DFT results

1. AuK3Na2O2Te (P-4m2), -1% equibiaxial strain in (001): r²SCAN theoretical smallest direct gap 1.904 eV
2. Cu2I4Mg (I-42m): GFN1-xTB (tight binding) bulk modulus 20 GPa
3. HfK2O6Ta (P4/mmm): MACE-MPA-0 (machine-learned potential) lowest optical phonon at the zone centre (negative if imaginary) -56.72 cm⁻¹
4. IrW5 (Cmmm): PBEsol volume 15.5 Å³/atom
5. BaGe3O4 (P-62c): r²SCAN mean electron mass 0.53 m_e
6. Ag2Ba2O2Se2Zn (I4/mmm): LDA+U hole mass (harmonic mean over directions) 0.272 m_e
7. BrO6RhSr (P312): r²SCAN elastic constant C13 54.95 GPa, elastic constant C33 124.7 GPa, elastic constant C44 44.28 GPa, Poisson's ratio (Hill average) 0.295, longitudinal speed of sound in a polycrystal 5.880 km/s, transverse speed of sound in a polycrystal 3.169 km/s
8. Au2In4Sn (I4mm): PET-OMat-S (machine-learned potential) energy of formation -0.08 eV/atom
9. Ta2SnS4Se2 (P3m1): HSE06+D3(BJ) density of states within about 0.2 eV of the Fermi level 0.476 states/eV per atom
10. Mo3V2W2 (C2/m): r²SCAN energy of formation -0.10 eV/atom
11. Co3IrP4Ti4 (P-43m): evGW0@r²SCAN theoretical band gap 1.42 eV
12. Ba6MgHg (I4/mmm): HSE03 lowest optical phonon at the zone centre (negative if imaginary) 27.95 cm⁻¹
13. β-O (R-3m): BEEF-vdW net moment 1.00 μB/atom
14. Pt3S3Se2Te (Cm), -0.8% equibiaxial strain in (001): PBEsol volume 19.9 Å³/atom
15. Hg2STe2Zn (I-4m2): PET-MAD-S 1.6 (machine-learned potential) bulk modulus 47 GPa
16. Ba2BiO9Pb2Sc (Cmmm): r²SCAN energy of formation -2.04 eV/atom
17. Ta3Mo4 (I4mm): LDA (remark: doubtful: it includes the strain energy of another functional's geometry) energy of formation -0.13 eV/atom
18. Ba2MoO6Sr (Fm-3m): r²SCAN Poisson's ratio (Hill average) 0.339
19. Ca3Fe2MgO9 (P-3m1): HSE06 theoretical smallest direct gap 1.919 eV, largest spin moment on one atom 2.682 μB
20. TiNb5C3 (R3): r²SCAN density of states within about 0.2 eV of the Fermi level 0.557 states/eV per atom
21. Hf2Mg2Zr (I4/mmm): r²SCAN density of states within about 0.2 eV of the Fermi level 0.668 states/eV per atom
22. Al2AsIn4P5 (P3m1): r²SCAN hole mass (harmonic mean over directions) 0.269 m_e
23. AgLiO4W (I-4): PBE0 volume 16.3 Å³/atom
24. Cd4IrAuIn2 (P-6m2): LDA (remark: doubtful: it includes the strain energy of another functional's geometry) energy of formation -0.07 eV/atom
25. Ag3CuSe2 (R32): HSEsol theoretical band gap 0.43 eV
26. VHf2TaSi4 (Pmmm), at 12 GPa: r²SCAN volume 14.7 Å³/atom
27. AgLa2Pd2 (Cmmm), -1% equibiaxial strain in (001): r²SCAN-L density of states within about 0.2 eV of the Fermi level 0.711 states/eV per atom
28. B20 CrGe (P2_13), +1.5% [111] uniaxial strain: rev-vdW-DF2 net moment 0.36 μB/atom
29. Cs4Au2PAs (Amm2): HSE06 density 5.840 g/cm³, mean distance to the nearest neighbour 3.055 Å, lattice constant a 6.817 Å, lattice constant b 11.07 Å, lattice constant c 7.776 Å, mean distance from the As site to its 2 nearest neighbours 2.512 Å
30. LiGaSe2 (P-4m2): SevenNet-0 (machine-learned potential) (remark: without LO-TO splitting) top optical phonon 291 cm-1
31. Cd2Mg2S7Zn3 (Cm): MACE-MPA-0 (machine-learned potential) volume 22.6 Å³/atom
32. Ga2Al2NP3 (P3m1), +1.5% uniaxial strain along [0001]: GFN1-xTB (tight binding) volume 19.9 Å³/atom